* GaSe/HfNBr van der Waals heterostructure: r2SCAN+rVV10 with HSE06 band edges (remark: this method failed a lab check: barrier for holes) valence band discontinuity ΔEv (positive if higher in HfNBr) -0.660 eV
* Cmc21 HfGeTe4(010) on P63/m Si3N4(10-10): r2SCAN+rVV10 with HSE06 band edges valence band discontinuity ΔEv (positive if higher in HfGeTe4) 2.23 eV, conduction band discontinuity ΔEc (positive if higher in HfGeTe4) -2.91 eV
* orthorhombic ZrGeTe4(010)/cubic SrF2(110): r2SCAN+rVV10 work of separation 0.220 J/m2, d_min (film–substrate) 3.03 Å, interface dipole potential step ΔV 0.299 eV
* I41/amd YSi2(001) on P212121 BaGeO3(001), fit 2: r2SCAN+rVV10 with HSE06 band edges (remark: this method failed a lab check: a barrier's change between two metals on one substrate) Ec − EF at the interface 0.946 eV, EF − Ev at the interface 4.56 eV